First-principles data

Within MACE-MPA-0 (machine-learned potential), HfZr3P3O (Immm) (remark: doubtful: the cell and its end members may not have kept one structure) is found to have an energy of mixing ΔE_mix (reference states: Zr4P3O and Hf4P3O, both in space group Cmmm) of -10.43 meV/atom.